{"formula": "monoclinic Al₈P₇Sb", "sg": "No. 8", "xc": "DFT (LDA)", "remark": "doubtful: it includes the strain energy of another functional's geometry", "ΔH_f [eV per atom]": -0.51}
{"formula": "monoclinic In₃Ga₃P₃Sb₂As", "sg": "No. 8", "xc": "optB88-vdW", "remark": "doubtful: it includes the strain energy of another functional's geometry", "ΔH_f [eV per atom]": -0.16}